At the DFT-r2SCAN level, Pca2₁ HfO₂ with Ba on 3.12% and W on 3.12% of the cation sites (no applied stress, one quasirandom Hf₃₀BaWO₆₄ supercell, single-domain homogeneous reversal, Pbcm-mediated, O crossing from one side of the cation planes to the other) (remark: the same calculation in r2SCAN+rVV10 missed its lab check; real films switch at far lower fields) shows an ideal coercive field from the steepest point of the switching energy profile, forward of 18.1 MV/cm and an Ec (intrinsic, max. path slope, backward) of 20.0 MV/cm.

According to DFT (LDA), Er-substituted polar orthorhombic Hf₀.₅Zr₀.₅O₂ with Er on 6.25% of cation sites and 1.56% of the O sites vacant to compensate it (film orientation (111), biaxial strain +2%, one Hf₁₅Zr₁₅Er₂O₆₃ SQS, switching path: uniform, via Pbcm, oxygen through the cation planes) (remark: the same calculation in r2SCAN+rVV10 missed its lab check; real films switch at far lower fields) has an ideal coercive field from the steepest point of the switching energy profile, forward of 20.3 MV/cm and an Ec (intrinsic, max. path slope, backward) of 18.6 MV/cm.

At the DFT-r2SCAN level, wurtzite-type ZnS with magnesium substituted on 16.7% of the cation sites (zero pressure, single Zn₄₀Mg₈S₄₈ SQS realization, uniform (no nucleation or domain walls) switching through the layered hexagonal structure) (remark: the same calculation in r2SCAN+rVV10 missed its lab check; real films switch at far lower fields) shows an ideal coercive field from the steepest point of the switching energy profile, forward of 30.3 MV/cm and an Ec (intrinsic, max. path slope, backward) of 30.5 MV/cm.

At the DFT (LDA) level, Hf₀.₅Zr₀.₅O₂ in the polar orthorhombic Pca2_1 phase (film orientation (011), biaxial strain -3%, one Hf₁₆Zr₁₆O₆₄ SQS, switching path: uniform, via Pbcm, oxygen through the cation planes) (remark: the same calculation in r2SCAN+rVV10 missed its lab check; real films switch at far lower fields) shows an ideal coercive field from the steepest point of the switching energy profile, forward of 16.7 MV/cm and an Ec (intrinsic, max. path slope, backward) of 18.4 MV/cm.